Within r2SCAN, LuNbO4 (space group C2/m) (at 600 K) is found to have a percent 4-phonon contribution to τ⁻¹ of heat-carrying phonons of 21 and a tunnelling contribution as a percentage of thermal conductivity of 23.
Within r2SCAN, c-trizirconium tetranitride (T = 300 K) is found to have a percent 4-phonon contribution to τ⁻¹ of heat-carrying phonons of 4 and a tunnelling contribution as a percentage of thermal conductivity of 8.
sulfohalite (Na6S2O8ClF) (T = 300 K) was studied in r2SCAN, where its percent 4-phonon contribution to τ⁻¹ of heat-carrying phonons equals 18 and its tunnelling contribution as a percentage of thermal conductivity equals 18.
Within r2SCAN, magnesium hydroxide fluoride (space group No. 62) (T = 300 K) is found to have a percent 4-phonon contribution to τ⁻¹ of heat-carrying phonons of 6 and a tunnelling contribution as a percentage of thermal conductivity of 4.
Within r2SCAN, K2SmMoO8P (space group No. 73) (T = 300 K) is found to have a percent 4-phonon contribution to τ⁻¹ of heat-carrying phonons of 20 and a tunnelling contribution as a percentage of thermal conductivity of 48.
SrCu3Sn4O12 (space group Im-3) (at 600 K) was studied in r2SCAN, where its percent 4-phonon contribution to τ⁻¹ of heat-carrying phonons equals 8.
strontium sulphate (space group No. 14) (T = 300 K) was studied in r2SCAN, where its percent 4-phonon contribution to τ⁻¹ of heat-carrying phonons equals 10 and its tunnelling contribution as a percentage of thermal conductivity equals 17.
lanthanum tetraphosphate (space group No. 15) (T = 300 K) was studied in r2SCAN, where its percent 4-phonon contribution to τ⁻¹ of heat-carrying phonons equals 6 and its tunnelling contribution as a percentage of thermal conductivity equals 14.
Within r2SCAN, Ca4(CN2)N2 (space group Pnma) (at 300 K) is found to have a percent 4-phonon contribution to τ⁻¹ of heat-carrying phonons of 14 and a tunnelling contribution as a percentage of thermal conductivity of 16.
Within r2SCAN, double perovskite strontium magnesium molybdenum oxide (space group No. 87) (T = 300 K) is found to have a percent 4-phonon contribution to τ⁻¹ of heat-carrying phonons of 17 and a tunnelling contribution as a percentage of thermal conductivity of 25.
Within r2SCAN, magnesium dimolybdate (space group No. 14) (T = 300 K) is found to have a percent 4-phonon contribution to τ⁻¹ of heat-carrying phonons of 10 and a tunnelling contribution as a percentage of thermal conductivity of 31.
Within r2SCAN, HgPdP2O7 (space group C2/c) (at 300 K) is found to have a percent 4-phonon contribution to τ⁻¹ of heat-carrying phonons of 22 and a tunnelling contribution as a percentage of thermal conductivity of 16.